Simulation summary

InAlAs2 (R3m), Sn substituting for As (next to 1 Al and 3 In), 25% Sn by PBE => theoretical gap between the highest occupied and lowest unoccupied levels 0.000 eV
tetragonal InAs (I-4m2), sulfur-for-arsenic substitution, -1% equibiaxial strain parallel to (001), S doping level 25% by PBE+SOC => theoretical gap between the highest occupied and lowest unoccupied levels 0.000 eV